Formula  Case  Theory  Remark  E°_red (vs. SHE) [V]
aqueous redox couple [Cu(H2PO2)(H2O)5]⁺/[Cu(H2PO2)(H2O)2], written as [Cu(H2PO2)(H2O)5]⁺ + e⁻ ⇌ [Cu(H2PO2)(H2O)2] + 3 H2O  ligand, in any protonation state: hypophosphite  PBE0-D3(BJ)/SMD//B3LYP-D4 with no outer waters and a literature proton hydration energy  the same calculation in ωB97M-V/SMD missed its lab check; the method's mean absolute error on like measurements is 0.38 V  0.42
single-electron reduction of the [MoO2Cl2(OH)(H2O)]⁻ anion to the [MoOCl2(OH)3]²⁻ dianion in aqueous solution  -  ωB97M-V/SMD//B3LYP-D4 with no outer waters and a literature proton hydration energy  this method missed its lab check; the method's mean absolute error on like measurements is 0.49 V  -0.18
aqueous [PtCl(OH)4(H2O)]⁻/[PtCl(OH)2(H2O)]⁻ redox couple (reduction consumes 2 H⁺ and 2 e⁻ and releases 2 H2O)  -  PBE0-D3(BJ)/SMD//B3LYP-D4 with 12 explicit outer waters  the method's mean absolute error on like measurements is 0.19 V  0.99
aqueous half-reaction [Ir(NH3)4(H2O)2]⁴⁺ + e⁻ ⇌ [Ir(NH3)4(H2O)2]³⁺  -  PBE0-D3(BJ)/SMD//B3LYP-D4 with 12 explicit outer waters  the method's mean absolute error on like measurements is 0.19 V; a structure keeps a stray imaginary mode; a species often fell apart among outer waters  1.98
aqueous [WF4(OH)(H2O)] + e⁻ = [WF4(OH)(H2O)]⁻  -  r²SCAN-D4/SMD//B3LYP-D4 with no outer waters and a literature proton hydration energy  the same calculation in ωB97M-V/SMD missed its lab check; the method's mean absolute error on like measurements is 0.26 V  -0.67
[Cu(C7H4O3)(H2O)4](aq) + e⁻ ⇌ [Cu(C7H5O3)(OH)]⁻(aq) + 3 H2O  ligand, in any protonation state: salicylate  r²SCAN-D4/SMD//B3LYP-D4 with 12 explicit outer waters  the method's mean absolute error on like measurements is 0.30 V  -0.40
aqueous [WO2F4]²⁻ + e⁻ → [WO2F4]³⁻  -  PBE0-D3(BJ)/SMD//B3LYP-D4 with 12 explicit outer waters  the method's mean absolute error on like measurements is 0.19 V  -1.28
the aqueous half-reaction [Cu(C4H2O4)(H2O)3] + e⁻ ⇌ [Cu(C4H2O4)(H2O)2]⁻ + H2O  ligand, in any protonation state: maleate  r²SCAN-D4/SMD//B3LYP-D4 with no outer waters and a literature proton hydration energy  the same calculation in ωB97M-V/SMD missed its lab check; the method's mean absolute error on like measurements is 0.26 V  -0.23
the aqueous half-reaction [VOF3(OH)(H2O)]⁻ + e⁻ ⇌ [VOF3(OH)]²⁻ + H2O  -  PBE0-D3(BJ)/SMD//B3LYP-D4 with 12 explicit outer waters  the method's mean absolute error on like measurements is 0.19 V  0.89
half-cell reaction [WOCl(OH)3(H2O)]⁻(aq) + H⁺(aq) + e⁻ ⇌ [WCl(OH)4(H2O)]⁻(aq)  -  ωB97M-V/SMD//B3LYP-D4 with 12 explicit outer waters  the method's mean absolute error on like measurements is 0.19 V  -0.69